Calculated properties

Calculations on the gas-phase ligand exchange NbBr5 + Al(CH3)3 → Nb(CH3)Br4 + Al(CH3)2Br with ωB97M-V//ωB97X-D3(BJ) yield an Eckart tunnelling correction κ for the highest-energy TS at 100 °C of 1, an Eckart tunnelling correction κ for the highest-energy TS at 200 °C of 1, an Eckart tunnelling correction κ for the highest-energy TS at 300 °C of 1 and an Eckart tunnelling correction κ for the highest-energy TS at 400 °C of 1.

Calculations on an isolated pair of neutral Cd and I atoms (lowest electronic state found, relative to the separate atoms) with scalar-relativistic r²SCAN (remark: not checked against measurements) yield an interaction energy ΔE_int at 0.35 Å of 9355.6 eV, an interaction energy ΔE_int at 0.4 Å of 6517.6 eV, an interaction energy ΔE_int at 0.45 Å of 4733.3 eV, an interaction energy ΔE_int at 0.5 Å of 3515.9 eV, an interaction energy ΔE_int at 0.6 Å of 1994.4 eV and an interaction energy ΔE_int at 0.7 Å of 1163.0 eV.

Calculations on BaCu8P4 (I4/m) (r2SCAN structure) with r²SCAN yield a ⟨v_F⟩ of 4.99 ×10⁵ m/s.

Calculations on the aqueous cleavage of the Si-H bond of Si(SiH3)2F-H (a cluster model of silicon) by OH⁻ (3 further explicit waters, etchant at 1 mol/L, associative path) with PBE0-D3(BJ)/SMD//B3LYP-D4 (remark: this method missed its lab check) yield a G_rel of the reactant complex (RC) at 25 °C, with the infinitely separated reactants set to zero of 37.6 kJ/mol, a G_rel of the intermediate (adduct, 25 °C, separated reactants as reference) of -11.4 kJ/mol, a TS2 free energy referenced to the infinitely separated reactants (Si–H bond rupture and 2-fold H transfer, 25 °C) of 25.9 kJ/mol and a ΔG(separated reactants → product complex) at 25 °C of -84.7 kJ/mol.

Calculations on the polar Pca2₁ phase of HfO2 with 6.25 cat.% Ti ((111) thin film under +3% epitaxial strain, equal biaxial, one Hf30Ti2O64 SQS supercell, single-domain, Cartesian 1 along the longest lattice vector of the polar cell, 3 along +P with fluorite as the zero of polarization) with r²SCAN+rVV10 (remark: not checked against measurements; linear only in small strains) yield a piezoelectric stress coefficient e33 of -3.24 C m⁻², a piezoelectric stress coefficient e31 of -6.22 C m⁻², a piezoelectric stress coefficient e32 of -3.64 C m⁻², a piezoelectric stress coefficient e15 of -1.07 C m⁻² and a piezoelectric stress coefficient e24 of 0.44 C m⁻².

With LAK + Boltzmann transport with a constant mean free path, we obtain for HfCd (P4/nmm, No. 129) (r2SCAN-optimized geometry) (remark: the same calculation in r2SCAN missed its lab check; a component's sign depends on the scattering that is assumed) an ordinary low-field Hall coefficient R_H for B ∥ a at 295 K (negative for electrons) of 5.84 ×10⁻¹⁰ m³/C, a R_H (ordinary, B → 0, B ∥ c, T = 295 K, negative if electron-like) of -2.00 ×10⁻¹⁰ m³/C and an orientation-averaged normal Hall coefficient at 295 K (low field, negative for n-type conduction) of 3.23 ×10⁻¹⁰ m³/C.

With optB88-vdW//r²SCAN+rVV10, we obtain for the reaction Ru(EtCp)2 → C14H17Ru* + H* (by C-H scission; Ru(EtCp)2 = bis(ethylcyclopentadienyl)ruthenium) at a full inhibitor layer of butanethiol (bound by BuSH → C4H9S* + ½ H2; 5.9 per nm²), less one molecule per cell, on bare (110) face of molybdenum (cell footprint 1.54 nm²) (remark: not checked against measurements; the inhibitors move aside, over an unknown barrier) a reaction energy with the products still adsorbed, referenced to the separated reactants of 0.26 eV.

Calculations on an O atom (bonded to 2 In and 1 Zn; 3.93 Å from the defect) at interstitial H (charge -1; as H on metal; nearest metals In at 1.9 Å, In at 2.1 Å, Ga at 3.1 Å, Zn at 3.3 Å and Zn at 3.5 Å) in amorphous InGaZnO4 of low density (5.24 g/cm³) with LAK on r²SCAN geometries (remark: such values missed their lab check; a learned potential made the glass; usually not the lowest form at this charge) yield a ¹⁷O quadrupole coupling constant (C_Q) of 5.91 MHz.

Calculations on the gas-phase dissociative ionization e⁻ + Rh(allyl)(CO) → Rh(CO) + allyl⁺ + 2 e⁻ with ωB97M-V//ωB97X-D3(BJ) (remark: not checked against measurements; unsure, as CCSD(T) disagrees) yield a minimum energy thermochemically required for the reaction at 0 K of 10.72 eV.

Calculations on a C atom (in a molecule with no bond to the surface; bonded to H and 2 C) of intact adsorbed acetylacetone (enol) on amorphous SiO2 with 4.1 OH groups/nm² (adsorbate coverage of 0.69 per nm²) with HSE06 ΔSCF on r²SCAN+rVV10 geometries (remark: its lab check passed, but had no case like this; one small patch, and a learned potential made the glass; the surface is metastable, as it has a lower form) yield a BE(C 1s) relative to E_vac of the surface prior to adsorption (single-line experimental calibration) of 290.07 eV.

With PBEsol on r²SCAN+rVV10 geometries, we obtain for La-substituted anatase TiO2 with 2 La on the Ti sublattice and 1 vacancy on the O sublattice per 24 f.u. (energetically preferred among the configurations studied, free of stress, space group No. 25 (Pmm2), a ≤ b (ideal anatase host axes)) (remark: this method missed its lab check; the anatase cell is partly reconstructed; its symmetry isn't settled) an electronic contribution to the permittivity along a of 6.51, an ε_∞ (E ∥ b) of 6.35 and an optical-frequency dielectric constant for E ∥ c of 6.02.

With RPBE//rev-vdW-DF2, we obtain for the reaction Ni(dmap)2* → Ni(dmap)* + dmap* on Ni/Si-terminated NiSi(111) (dmap: 1-dimethylamino-2-propoxide) (remark: the surface itself rearranges; DFT didn't follow the whole path) a reaction barrier measured from the adsorbed reactant of 0.00 eV and an apparent activation barrier, referenced to the gas-phase reactant of -0.40 eV.